Simulation summary

amorphous Hf49La40Ti11 oxide / r²SCAN (remark: a learned potential made the glass) / DC dielectric constant: 21.9
IZO glass (Zn:In = 65:35) / r²SCAN (remark: a learned potential made the glass) / DC dielectric constant: 14.0